DFT results

Crystal; Space group; Method; Result
La6As3P2Se; C2/m; r²SCAN+rVV10; "unscreened plasma energy of free electrons 2.85 eV; least unscreened plasma energy over polarisations 2.76 eV; lowest plasmon 0.87 eV; width of clear window above plasmon 0.38 eV; sunlight absorbed by an opaque piece 67 %; daylight through a 10 nm film 49 %"
CaNiZn; P63/mmc; DFT-r2SCAN; "unscreened plasma energy of free electrons 5.47 eV; least unscreened plasma energy over polarisations 4.32 eV; lowest plasmon 6.03 eV; plasmonic quality −ε1/ε2 at 633 nm 0.39; sunlight absorbed by an opaque piece 36 %; daylight through a 10 nm film 29 %"
Ni2Cu3Zn4; C2/m; DFT-r2SCAN; "unscreened plasma energy of free electrons 6.79 eV; least unscreened plasma energy over polarisations 5.84 eV; lowest plasmon 11.98 eV; plasmonic quality −ε1/ε2 at 633 nm 0.77; sunlight absorbed by an opaque piece 29 %; daylight through a 10 nm film 34 %"
BaInGa; P-6m2; DFT-r2SCAN; "unscreened plasma energy of free electrons 2.99 eV; least unscreened plasma energy over polarisations 1.77 eV; lowest plasmon 9.97 eV; sunlight absorbed by an opaque piece 53 %; daylight through a 10 nm film 44 %; width of hyperbolic range 0.00 eV"
Ca2Cu4In3; Cmce; DFT-r2SCAN; "unscreened plasma energy of free electrons 4.52 eV; least unscreened plasma energy over polarisations 4.34 eV; lowest plasmon 11.68 eV; plasmonic quality −ε1/ε2 at 633 nm 1.0; sunlight absorbed by an opaque piece 29 %; daylight through a 10 nm film 33 %"
BaAg2; P6/mmm; DFT-r2SCAN; "unscreened plasma energy of free electrons 4.06 eV; least unscreened plasma energy over polarisations 3.26 eV; lowest plasmon 7.64 eV; plasmonic quality −ε1/ε2 at 633 nm 0.63; sunlight absorbed by an opaque piece 43 %; daylight through a 10 nm film 41 %"
Ba3Ag4Au2; C2/m; DFT-r2SCAN; "unscreened plasma energy of free electrons 3.74 eV; least unscreened plasma energy over polarisations 2.99 eV; lowest plasmon 7.42 eV; plasmonic quality −ε1/ε2 at 633 nm 0.45; sunlight absorbed by an opaque piece 46 %; daylight through a 10 nm film 40 %"
BaCu2Sb3; I4/mmm; r²SCAN+rVV10; "unscreened plasma energy of free electrons 5.39 eV; least unscreened plasma energy over polarisations 1.00 eV; lowest plasmon 12.70 eV; plasmonic quality −ε1/ε2 at 633 nm 0.13; sunlight absorbed by an opaque piece 39 %; daylight through a 10 nm film 30 %"
Hf2ZrIn3; Cmmm; DFT-r2SCAN; "unscreened plasma energy of free electrons 5.01 eV; least unscreened plasma energy over polarisations 4.19 eV; lowest plasmon 14.16 eV; sunlight absorbed by an opaque piece 47 %; daylight through a 10 nm film 27 %; width of hyperbolic range 0.00 eV"
Hf2Zn3In; Fmmm; DFT-r2SCAN; "unscreened plasma energy of free electrons 3.52 eV; least unscreened plasma energy over polarisations 3.36 eV; lowest plasmon 14.88 eV; sunlight absorbed by an opaque piece 48 %; daylight through a 10 nm film 28 %; width of hyperbolic range 0.00 eV"
Sc4Rh2InGa; R-3m; DFT-r2SCAN; "unscreened plasma energy of free electrons 4.75 eV; lowest plasmon 13.19 eV; sunlight absorbed by an opaque piece 45 %; daylight through a 10 nm film 51 %; width of hyperbolic range 0.00 eV; mean interband ε2 from 800 to 2500 nm 26"
SrCa14Mg; P4/mmm; DFT-r2SCAN; "unscreened plasma energy of free electrons 3.11 eV; lowest plasmon 4.25 eV; width of clear window above plasmon 0.00 eV; plasmonic quality −ε1/ε2 at 633 nm 2.3; sunlight absorbed by an opaque piece 23 %; daylight through a 10 nm film 64 %"